Task: estimate the r2SCAN+rVV10 result for a slab model of the orthorhombic Pca21 HfO₂ (001) surface (free-standing, 6 cation layers) (polar axis c, with 1 HCl taken up on each face per 26 Å² cell, faces named by its polarization as cut) (remark: not checked against measurements; the film left that phase as it relaxed, and what it became depends on the search; rough, as the bare film leaves this phase).
Answer: energy change from the bare film (per HCl taken up, negative if favorable) -2.220 eV

Q: What does HSE06 on r2SCAN+rVV10 geometries give for a slab model of the orthorhombic Pca21 Hf₀.₅Zr₀.₅O₂ (011) surface (free-standing, 8 cation layers) (polar axis c, Hf and Zr in alternate planes, with 1 × (Cl⁻ added on the positive face and H⁺ added on the negative face) per 37 Å² cell) (remark: not checked against measurements; rough, as the bare film leaves this phase)?
A: The energy change from the bare film (per pair of charges put on the faces, taking up HCl, negative if favorable) is -1.158 eV.

Q: What does LDA on r2SCAN+rVV10 geometries give for a free-standing (001) film of 6 cation layers cut from polar orthorhombic (Pca21) ZrO2 (polar axis c, with 2 H2O taken up on each face per 27 Å² cell, faces named by its polarization as cut) (remark: the same calculation in r2SCAN+rVV10 missed its lab check; the film left that phase as it relaxed, and what it became depends on the search; rough, as the bare film leaves this phase)?
A: The energy change from the bare film (per H2O taken up, negative if favorable) is -2.104 eV.